Calculated properties

Pt4Ag intermetallic [R-3m] was studied in DFT-r2SCAN, where its interband ε2 (3 eV) equals 11 and its interband ε2 (5 eV) equals 4.6.
Within DFT-r2SCAN, YSc2Zr3N6 [C2/m] is found to have an interband ε2 (3 eV) of 2.2 and an interband ε2 (5 eV) of 5.0.
Within DFT-r2SCAN, AgAuBi intermetallic [P4/nmm] is found to have an interband ε2 (0.5 eV) of 56, an interband ε2 (0.75 eV) of 67, an interband ε2 (1 eV) of 55, an interband ε2 (1.25 eV) of 47, an interband ε2 (1.5 eV) of 34 and an interband ε2 (2 eV) of 14.
Within DFT-r2SCAN, Mg4Ga2Sn3 [P-1] is found to have an interband ε2 (3 eV) of 11 and an interband ε2 (5 eV) of 3.2.